PtCoSi [F-43m]
functional: MACE-MPA-0 (machine-learned potential)
G_H: 64.76 GPa
Hill-averaged Young's modulus: 173.6 GPa
single-crystal elastic constant C11: 289.6 GPa
single-crystal elastic constant C12: 127.4 GPa
single-crystal elastic constant C44: 55.69 GPa
ν (Hill average): 0.341

ZnSiO3 [R32]
functional: rigid-ion Morse (force field)
G_H: 73.58 GPa
Hill-averaged Young's modulus: 198.6 GPa
single-crystal elastic constant C11: 344.7 GPa
single-crystal elastic constant C12: 187.6 GPa
single-crystal elastic constant C13: 110.4 GPa
single-crystal elastic constant C33: 473.1 GPa

hexagonal diamond Si [P63/mmc]
functional: PET-OMAD-S (machine-learned potential)
G_H: 49.81 GPa
Hill-averaged Young's modulus: 125.1 GPa
energy relative to the diamond cubic phase: 2.07 meV per atom
ν (Hill average): 0.256
calculated Vickers hardness (empirical relation): 7.521 GPa
v_L (polycrystal): 8.076 km/s
experimental value: Si (Fd-3m): shear modulus = 68.1 GPa (treated as isotropic solid), longitudinal speed of sound = 8.4 km/s (298 K); Si (amorphous): Poisson's ratio = 0.22 (298 K); Si (diamond, Fd-3m): Knoop hardness = 1150 kgf/mm², or 11.28 GPa (300 K); Si (phase not stated): Young's modulus = 160 GPa (membrane material)

Cs4F2ICl [P4/mbm]
functional: SevenNet-l3i5 (machine-learned potential)
G_H: 4.06 GPa
Hill-averaged Young's modulus: 10.92 GPa
Γ-point frequency of the computational cell's topmost phonon branch: 200.7 1/cm
relative energy E_rel (reference: P4/m ordering): 9.777 meV per atom
ν (Hill average): 0.346
v_L (polycrystal): 2.098 km/s

Ta5V5N12 [P321]
functional: MACE-MPA-0 (machine-learned potential)
G_H: 117.3 GPa
Hill-averaged Young's modulus: 297.6 GPa
single-crystal elastic constant C11: 415.0 GPa
single-crystal elastic constant C12: 160.8 GPa
single-crystal elastic constant C13: 115.4 GPa
single-crystal elastic constant C33: 336.4 GPa

CoPd2Fe [P2/m]
functional: EAM (force field)
G_H: 58.03 GPa
Hill-averaged Young's modulus: 157.6 GPa
ν (Hill average): 0.358
v_L (polycrystal): 5.054 km/s
polycrystalline shear wave velocity: 2.377 km/s
Debye temperature from elastic constants: 336.6 K

spinel CdIn2Se4 [Fd-3m]
functional: PET-OMat-S (machine-learned potential)
G_H: 14.24 GPa
Hill-averaged Young's modulus: 39.06 GPa
single-crystal elastic constant C11: 60.48 GPa
single-crystal elastic constant C12: 45.79 GPa
single-crystal elastic constant C44: 22.13 GPa
ν (Hill average): 0.372

RuCu2Al [F-43m]
functional: SevenNet-0 (machine-learned potential)
G_H: 32.79 GPa
Hill-averaged Young's modulus: 92.33 GPa
single-crystal elastic constant C11: 185.4 GPa
single-crystal elastic constant C12: 157.7 GPa
single-crystal elastic constant C44: 57.69 GPa
ν (Hill average): 0.408

ScInN2 [P4/mmm]
functional: r2SCAN
G_H: 126.6 GPa
Hill-averaged Young's modulus: 313.2 GPa
single-crystal elastic constant C11: 395.2 GPa
single-crystal elastic constant C12: 76.37 GPa
single-crystal elastic constant C13: 131.8 GPa

Mg3ZnO4 [Pm-3m]
functional: LDA
G_H: 119.9 GPa
Hill-averaged Young's modulus: 295.0 GPa
total energy with respect to the R-3m structure: -4.63 meV per atom
ν (Hill average): 0.230
v_L (polycrystal): 8.616 km/s

NiNb2O6 [P-1]
functional: PET-OMat-S (machine-learned potential)
G_H: 45.63 GPa
Hill-averaged Young's modulus: 116.3 GPa
ν (Hill average): 0.275
v_L (polycrystal): 5.520 km/s
polycrystalline shear wave velocity: 3.077 km/s
Debye temperature from elastic constants: 433.4 K

ScCu3Ga2O6 [C2/m]
functional: SevenNet-0+D3(BJ) (machine-learned potential)
G_H: 40.85 GPa
Hill-averaged Young's modulus: 111.8 GPa

cubic ZrOS
functional: PBEsol
G_H: 54.60 GPa
Hill-averaged Young's modulus: 145.4 GPa
single-crystal elastic constant C11: 211.1 GPa
single-crystal elastic constant C12: 110.2 GPa
single-crystal elastic constant C44: 57.53 GPa

Sr3AsBi [Pm-3m]
functional: PBE+D3(BJ)
G_H: 20.92 GPa
Hill-averaged Young's modulus: 51.02 GPa
single-crystal elastic constant C11: 81.95 GPa
single-crystal elastic constant C12: 4.48 GPa
single-crystal elastic constant C44: 13.49 GPa
ν (Hill average): 0.219

Hg3S2Te [I-4m2]
functional: Stillinger-Weber (force field)
G_H: 17.87 GPa
Hill-averaged Young's modulus: 48.46 GPa
single-crystal elastic constant C11: 75.08 GPa
single-crystal elastic constant C12: 40.67 GPa
single-crystal elastic constant C13: 49.18 GPa
single-crystal elastic constant C33: 77.52 GPa

rock-salt LaN [Fm-3m]
functional: r2SCAN
G_H: 71.73 GPa
Hill-averaged Young's modulus: 183.4 GPa
single-crystal elastic constant C11: 227.4 GPa
single-crystal elastic constant C12: 93.46 GPa
single-crystal elastic constant C44: 75.10 GPa
ν (Hill average): 0.279

LiNa2CuTe2 [P-6m2]
functional: PBEsol
G_H: 17.70 GPa
Hill-averaged Young's modulus: 44.16 GPa
single-crystal elastic constant C11: 84.62 GPa
single-crystal elastic constant C12: 32.12 GPa
single-crystal elastic constant C13: 14.36 GPa

ZrSi5N8 [I-4]
functional: GFN1-xTB (tight binding)
G_H: 59.34 GPa
Hill-averaged Young's modulus: 161.6 GPa
single-crystal elastic constant C11: 249.4 GPa
single-crystal elastic constant C12: 183.9 GPa
single-crystal elastic constant C13: 160.9 GPa

Hg2ZnS2Se [I-4m2]
functional: PBEsol
remark: doubtful
G_H: 17.37 GPa
Hill-averaged Young's modulus: 47.68 GPa
single-crystal elastic constant C11: 91.31 GPa
single-crystal elastic constant C12: 38.45 GPa
single-crystal elastic constant C13: 55.21 GPa
single-crystal elastic constant C33: 79.67 GPa

HfGeSi2O8 [Immm]
functional: SevenNet-0 (machine-learned potential)
G_H: 125.3 GPa
Hill-averaged Young's modulus: 322.8 GPa
ν (Hill average): 0.288
v_L (polycrystal): 8.216 km/s
polycrystalline shear wave velocity: 4.482 km/s
Debye temperature from elastic constants: 698.9 K

TiCu [R-3m]
functional: EAM (force field)
remark: doubtful: it relaxed to a cell whose proportions differ from the given one's by over 8%
G_H: 29.03 GPa
Hill-averaged Young's modulus: 78.65 GPa
single-crystal elastic constant C11: 159.9 GPa
single-crystal elastic constant C12: 71.06 GPa
single-crystal elastic constant C13: 51.70 GPa
single-crystal elastic constant C33: 147.3 GPa
experimental value: TiCu (amorphous): Young's modulus = 96.7 GPa (293 K)

Mg3ZnSe4 [Cmmm]
functional: PBEsol
G_H: 39.09 GPa
Hill-averaged Young's modulus: 98.42 GPa
ν (Hill average): 0.259
v_L (polycrystal): 5.021 km/s
polycrystalline shear wave velocity: 2.865 km/s

YPb3 [Pm-3m]
functional: PBE
G_H: 9.63 GPa
Hill-averaged Young's modulus: 27.12 GPa
single-crystal elastic constant C11: 53.63 GPa
single-crystal elastic constant C12: 46.55 GPa
single-crystal elastic constant C44: 18.33 GPa
ν (Hill average): 0.408

InGaSe2 [P4/mmm]
functional: PET-OMAD-S (machine-learned potential)
G_H: 19.77 GPa
Hill-averaged Young's modulus: 53.41 GPa
single-crystal elastic constant C11: 85.47 GPa
single-crystal elastic constant C12: 49.09 GPa
single-crystal elastic constant C13: 44.04 GPa
single-crystal elastic constant C33: 92.34 GPa